Simulation summary

formula & system & method & remark & result \\
\hline
wet-etch step in which aqueous F⁻ breaks the Si-H bond on silicon (modeled as the cluster Si(SiH$_{3}$)$_{3}$-H) & 1 M etchant, no further explicit water, associative path & ωB97M-V/SMD//B3LYP-D4 & this method missed its lab check; the vibrations don't confirm a saddle; with so few waters the separated reactants lie too high, so the etchant seems too reactive & electronic energy of the Si–F bond-forming first transition state with respect to the separated reactants -22.6 kJ mol⁻¹ \\
cleavage of the Ge–O bond by aqueous F⁻ in the Ge(OH)-OGeOH cluster model of GeO & with 3 extra explicit water molecules and 1 M etchant, via an associative route & ωB97M-V/SMD//B3LYP-D4 & this method missed its lab check; no saddle was found, so a constrained structure stands in for it & electronic energy of the Ge–O bond-forming first transition state with respect to the separated reactants -38.3 kJ mol⁻¹ \\
cleavage of the Ge-H bond of GeH$_{2}$(SiH$_{3}$)-H (a cluster model of SiGe) by OH⁻ with N(CH$_{3}$)$_{4}$⁺ in aqueous solution & explicit solvation by 3 extra waters, 1 molar etchant in preassociated form, direct channel, not via an adduct & ωB97M-V/SMD//B3LYP-D4 & this method missed its lab check; no saddle was found, so a constrained structure stands in for it & electronic energy of transition state 1 (Ge–H → Ge–O exchange) vs. separated reactants 74.2 kJ mol⁻¹ \\
aqueous H$_{2}$O$_{2}$ etch step on an oxidized Sn nitride surface (cluster Sn(OH)$_{3}$-NHSn(OH)$_{3}$, Sn-N bond broken, O-O bond kept) & 3 additional explicit water molecules, 1 M etchant, pathway in which the metal first binds the incoming group & ωB97M-V/SMD//B3LYP-D4 & this method missed its lab check; includes the metal's uptake of water; the metal may hold too few waters; forms with a further bridge, which can be much lower, were left out & ΔE$_{elec}$ of TS1 (Sn–O formation, H transfer) vs. separated reactants -165.8 kJ mol⁻¹; electronic energy of TS2 (Sn-N bond cleavage and H transfer) relative to the separated reactants -114.9 kJ mol⁻¹; electronic energy change from the isolated reactants to the product complex -193.7 kJ mol⁻¹ \\
HF attack on a GeF$_{3}$-OSiH$_{3}$ cluster representing oxidized SiGe with Ge–O bond rupture in aqueous medium & with 3 extra explicit water molecules and 1 M etchant, via an associative route & ωB97M-V/SMD//B3LYP-D4 & this method missed its lab check; no saddle was found, so a constrained structure stands in for it & ΔE$_{elec}$ of TS1 (Ge–F formation, 2 H transfers) vs. separated reactants -23.1 kJ mol⁻¹ \\